First-principles data

In3TeSeS (space group P3m1) by r2SCAN+D3(BJ) => unit-cell parameter a 4.074 Å, c lattice constant 25.39 Å
Zn2Hg2S3Se (space group Cm) by r²SCAN => unit-cell parameter a 14.96 Å, lattice parameter b 4.021 Å, c lattice constant 7.029 Å
Rh2O3(II)-type alumina, zinc substitutional on aluminum (ZnAl), site fraction 1/16 by r²SCAN => unit-cell parameter a 7.064 Å, lattice parameter b 4.813 Å, c lattice constant 4.949 Å, mean dopant-site bond length (CN = 6) 2.042 Å, per-atom volume change ΔV/V0 1.186 %
Sr2HgPBi (space group P-1), tin substitutional on bismuth (SnBi), site fraction 1/6 by r²SCAN => unit-cell parameter a 4.521 Å, lattice parameter b 8.015 Å, c lattice constant 9.509 Å, mean dopant-site bond length (CN = 2) 2.752 Å, per-atom volume change ΔV/V0 -0.182 %